Calculated properties

crystal, system, method, remark, shortest bond from adsorbate C to surface Ta [Å], C-O bond length within the adsorbate [Å]
CO adsorbed on O-precovered (5.9 nm⁻²) Si-terminated TaSi₂(101̄2), 1.53 nm² cell, rev-vdW-DF2, the surface itself rearranges, 2.10, 1.16